DFT results

At the HSE06 ΔSCF on r2SCAN+rVV10 geometries level, an N atom (bonded to 2 H and C, and to Si of the surface; donating an H bond to O) of intact adsorbed (3-aminopropyl)triethoxysilane on dehydrated amorphous SiO₂ with strained, exposed Si sites and 1.4 free OH/nm² (0.69 nm⁻² coverage) (remark: not checked against measurements; one small patch, and a learned potential made the glass; the surface is metastable, as it has a lower form) shows a core-level N 1s binding-energy shift (relative to N bonded to 2 H and C in gaseous APTES) of 2.46 eV.
According to r2SCAN ΔSCF, a C(N)-Hᵢ pair in h-boron nitride (space group P6₃/mmc, hexagonal) (at the measured lattice, charge 0, atom: N with 3 B at 1.44 to 1.45 Å, 2.5 Å from the defect) (remark: such values missed their lab check) has a N 1s XPS chemical shift relative to the defect-free host of -0.11 eV, an initial-state component of the nitrogen 1s XPS chemical shift, referenced to the defect-free host of -0.11 eV and a final-state contribution to the N 1s core-level shift relative to the perfect crystal of 0.00 eV.
According to PBEsol ΔSCF on HSE06 geometries, an N atom (bonded to 3 Si at 1.66 to 1.76 Å; 5.3 Å from the defect's centre; 5.4 Å into the amorphous Si3N4 from the interface at the metal face (0001) of Al0.25Ga0.75N) at an N vacancy (charge 0; spin moment 1 μB; 3.7 Å into the amorphous Si3N4 from the interface at the N face (000-1) of Al0.25Ga0.75N) in a stack of Al₀.₂₅Ga₀.₇₅N with Si₃N₄ films on its polar faces (remark: atoms' shifts narrowly missed their lab check; one small model of the interface; the mean of any spin-split line; the carrier is trapped on other atoms nearby; includes this model's interface dipole) has a N 1s CLS vs. the mean BE in the defect-free Al₀.₂₅Ga₀.₇₅N interior of 0.48 eV.
According to r2SCAN ΔSCF on HSE06 geometries, an N atom (bonded to 3 Si at 1.66 to 1.93 Å; 3.6 Å from the defect's centre; 4.0 Å into the amorphous Si3N4 from the other interface) at a Si dangling bond (backed by three N) with Sb in place of the Si (charge -2; 6.5 Å into the amorphous Si3N4 from the interface) in a stack of SiO₂-covered Si₃N₄ (remark: atoms' shifts narrowly missed their lab check; one small model of the interface; the defect has rebonded away from its first site) has a N 1s chemical shift relative to the same atom in the absence of the defect of -2.63 eV.